| compound | case | functional | remark | result |
|---|---|---|---|---|
| bare monoclinic HfO2(-111) | ordered monolayer of the phosphonic acid C6H7O3P (R-PO(OH)2 → RPO3H* + H*, R = phenyl, H* on a surface anion), 2.29 molecules per nm², 1 per cell | optB88-vdW on rev-vdW-DF2 geometries | not checked against measurements; protons moved, so the layer isn't quite the equation's product | per-molecule reaction energy ΔEr (from the uncoated surface and gaseous reactant, ΔEr < 0 favorable) -3.95 eV |
| exchange reaction GeCl₄(g) + Al(CH₃)₃(g) → GeCl₃CH₃(g) + Al(CH₃)₂Cl(g) | - | transition-state theory with Eckart tunneling on PW6B95-D3(BJ)//ωB97X-D3(BJ) | not checked against measurements | log10 k_HPL at 100 °C (k in cm³/molecule/s) -21.3; log10 k_HPL at 200 °C (k in cm³/molecule/s) -20.0; log10 k_HPL at 300 °C (k in cm³/molecule/s) -19.0; log10 k_HPL at 400 °C (k in cm³/molecule/s) -18.4 |
| gaseous SiF3(OtBu) | - | PBE0-D3(BJ) | - | permanent dipole moment 3.11 D; HOMO eigenvalue -9.03 eV; calculated frontier orbital energy gap 8.68 eV; zero-point energy (ZPE) 358.1 kJ/mol; standard-state entropy at 298 K 425 J/(mol K); calculated harmonic wavenumber of the strongest IR absorption band 1140 1/cm |
| hydroxylated monoclinic ZrO2(-111), with 4.5 bridging OH per nm² | etch step HCl(g) → Cl (on 1 Zr) + H (on 1 O) (HCl splitting its H-Cl bond, starting over Zr and O), 1.33 nm² supercell | HSE06-D3(BJ)//r2SCAN+rVV10 | - | calculated gap between the highest occupied and lowest unoccupied levels of the thin slab before reaction, including surface states 5.54 eV; slab valence band maximum (VBM) including surface states, relative to vacuum, before reaction -7.23 eV; slab LUMO energy vs. vacuum before the reaction step -1.69 eV; calculated bandgap of the thin slab with surface states in the adsorbed-product configuration 5.52 eV |